According to harmonic transition-state theory on RPBE//rev-vdW-DF2, the surface step Ir(CH2CHCH2)3* + O* → Ir(CH2CHCH2)2(CH2CHCH)* + OH* on an Ir(111) slab carrying 7.4 preadsorbed O atoms per nm² (1.61 nm² cell) (remark: the barrier may be far too high, as the path may not begin at the reactant's lowest pose; may be too fast, as any rise to the separated fragments isn't counted) has a log10 of the forward rate constant in s⁻¹ (200 °C, per site at unit coverages) of -3.6, a log10 of the forward rate constant in s⁻¹ (300 °C, per site at unit coverages) of -0.7 and a log10 of the forward rate constant in s⁻¹ (400 °C, per site at unit coverages) of 1.3.
At the harmonic transition-state theory on rev-vdW-DF2 level, the dissociation of adsorbed CHC(O)CHCC into adsorbed CCCHC(C)O and H on Rh(100) (remark: this method missed its lab check on barriers) shows a log10 of the forward rate constant in s⁻¹ (200 °C) of 8.4, a log10 of the forward rate constant in s⁻¹ (300 °C) of 9.4, a log10 of the forward rate constant in s⁻¹ (400 °C) of 10.2 and a log10 of the backward rate constant in s⁻¹ (300 °C, per site at unit coverages) of 6.9.
At the harmonic transition-state theory on optB88-vdW//rev-vdW-DF2 level, the reaction MoO2(acac)2* → MoO2(acac)* + acac* on Mo(110) precovered with 3.4 C2H5 per nm² (1.75 nm² cell, acac: acetylacetonate) (remark: the same calculation in rev-vdW-DF2 missed its lab check on clean surfaces' barriers; the barrier may be far too high, as the path may not begin at the reactant's lowest pose; the barrier may be far too high, as the top wasn't joined to the reactant; no saddle, as the path falls straight to the products; may be too fast, as any rise to the separated fragments isn't counted) shows a log10 of the forward rate constant in s⁻¹ (200 °C) of 7.1, a log10 of the forward rate constant in s⁻¹ (300 °C) of 8.1, a log10 of the forward rate constant in s⁻¹ (400 °C) of 8.8 and a log10 of the reaction probability per collision from the gas (300 °C, if the layer doesn't block it) of 0.0.
According to harmonic transition-state theory on RPBE//rev-vdW-DF2, the reaction Ru(CH2CHCH2)2(cod)* → Ru(CH2CHCH2)(CH2CCH2)(cod)* + H* on Ru(0001) precovered with 7.5 O per nm² (1.59 nm² cell, cod: 1,5-cyclooctadiene) (remark: may be too fast, as any rise to the separated fragments isn't counted; the reactant is unbound in this method, so this means little) has a log10 of the forward rate constant in s⁻¹ (200 °C) of 0.9, a log10 of the forward rate constant in s⁻¹ (300 °C) of 2.9 and a log10 of the forward rate constant in s⁻¹ (400 °C) of 4.4.
At the harmonic transition-state theory on optB88-vdW//rev-vdW-DF2 level, the reaction CH3C(CH3)NCH* → CH3C(CH3)N* + CH* on Al-terminated NiAl(100) (remark: the same calculation in rev-vdW-DF2 missed its lab check on barriers; a structure isn't fully relaxed) shows a log10 of the forward rate constant in s⁻¹ (200 °C) of 5.8, a log10 of the forward rate constant in s⁻¹ (300 °C) of 7.2, a log10 of the forward rate constant in s⁻¹ (400 °C) of 8.2 and a log10 of the backward rate constant in s⁻¹ (300 °C, per site at unit coverages) of -4.0.